{"compound": "Al5CoW2", "space_group": "P4/mmm", "system": "under uniaxial strain of +1.5% in the [100] direction, other dimensions fixed", "method": "PW91", "net spin moment [μB/atom]": 0.20}